Formula; Symmetry; Method; Formation energy [eV/atom]
TlInF2; P21/m; r2SCAN+rVV10; -1.90
Fe2CaOS2; Pmmn, no. 59; DFT (r2SCAN); -1.46
LuPdAl; P-62m; DFT (PBE); -0.86
CsMoF4; P-62m; DFT (r2SCAN); -2.79
calcium copper zinc phosphide (Ca2CuZn2P3); P63/mmc, no. 194; DFT (PBE); -0.79
intermetallic Y2Co3Al; R32, no. 155; DFT (r2SCAN); -0.20
magnesium osmium hydride (Mg3OsH6); Cc, no. 9; DFT (r2SCAN); -0.33
LaB2N3; Cmc21, no. 36; DFT (r2SCAN); -1.43
sodium silver mercury fluoride (Na4AgHgF8); Cmmm, no. 65; DFT (r2SCAN); -2.26
sodium scandium oxide (Na3ScO3); Pm-3m, no. 221; DFT (r2SCAN); -2.25
intermetallic RuOsAl2; Fm-3m, no. 225; DFT (r2SCAN); -0.58
NO2Cl; Cmc21, no. 36; r2SCAN+D4; -0.17
calcium magnesium iridium hydride (CaMgIrH5); P4/nmm, no. 129; DFT (r2SCAN); -0.57
MnCeO3 perovskite; Pnma, no. 62; DFT (PBE); -2.56
PbBiO2Cl; Cmcm; hybrid DFT (HSE06); -1.24
NZP-type NaZr2As3O12; -; DFT (r2SCAN); -2.27
Sr3Cr2W2O12; R-3m; DFT (r2SCAN); -2.75
potassium iron fluoride (K2FeF4); I4/mmm, no. 139; r2SCAN+U; -2.84
RuOF3; P42/mnm, no. 136; DFT (r2SCAN); -1.66
calcium nitride (Ca2N); R-3m, no. 166; DFT (r2SCAN); -0.90
USbTe; P4/nmm; r2SCAN+rVV10; -0.92
potassium sodium niobium oxide (KNaNb2O4); R-3m, no. 166; r2SCAN+rVV10; -2.43
ScCuAg; P4/nmm; DFT (r2SCAN); -0.25
lanthanum lutetium oxide (LaLuO3); R3c, no. 161; PBE0; -3.61
intermetallic LuRh5Zn4; Cmmm, no. 65; DFT (r2SCAN); -0.55
lanthanum iridium arsenide (LaIrAs); I41md, no. 109; DFT (r2SCAN); -1.18
Cs2Tl2Al3F13; P2/m; r2SCAN+rVV10; -3.37
palladium copper silicide (Pd2CuSi); Cmcm, no. 63; DFT (r2SCAN); -0.43
Ho4OsZn3; Cmmm; DFT (r2SCAN); -0.42
PdTeBrCl; P-1, no. 2; r2SCAN+rVV10; -0.54
VFe3; P42/mnm; DFT (r2SCAN); -0.11
lithium manganese copper phosphide (Li5Mn2CuP4); I-4, no. 82; DFT (r2SCAN); -0.62